DFT results

DFT-PBEsol gives a (10$\bar{1}$0) slab of Pd$_{6}$AlSn$_{2}$ [P$\bar{6}$2m] (slab thickness = 18.2 Å) a near-Fermi-level density of states (DOS, window half-width ≈ 0.2 eV) of 0.337 states/eV per atom.
SOGGA predicts that a (001) slab of YCoGe$_{2}$ [Cmcm] (slab thickness = 4.1 Å) has a near-Fermi-level density of states (DOS, window half-width ≈ 0.2 eV) of 0.793 states/eV per atom.
DFT-PBEsol gives Cu4Zn2TiGeS8 [Pm] a mean atomic volume of 18 Å³ per atom.
DFT-r2SCAN predicts that a neutral B vacancy in AlB2-type HfB2 [P6/mmm] (24-atom cell, Hf-rich) has a formation energy E$_{f}$ of 2.1 eV.
DFT-PBEsol gives Rb2MgCl2I2 [I4/mmm] an elastic modulus C$_{13}$ of 7.13 GPa, an elastic modulus C$_{33}$ of 28.30 GPa, an elastic modulus C$_{44}$ of 3.55 GPa, a Poisson's ratio from the Hill-averaged bulk and shear moduli of 0.300, a longitudinal wave speed c$_{L}$ in a polycrystal of 2.757 km/s and a transverse elastic wave velocity in the polycrystal of 1.473 km/s.
DFT (LDA) gives a Fe-for-Ti substitution (6-fold site) in titanium(II) oxide [P$\bar{6}$2m] (1-in-18 replacement) an electron spin polarization in an energy window around E$_{F}$ of -2.77 %, a net spin magnetic moment per cell of 4.599 μB and a maximum spin magnetic moment on a single atom of 3.388 μB.
DFT-HSE06 gives a (010) slab of Ag$_{2}$PdO$_{2}$ [Immm] (slab thickness = 6.7 Å) an E$_{vac}$ − E$_{F}$ of 5.2 eV.
MACE-MPA-0 (machine-learned potential) gives a (101) slab of MnAu$_{4}$Ag [P4/mmm] (slab thickness = 6.3 Å) (remark: not the ground state) a surface energy of 1.0 J/m².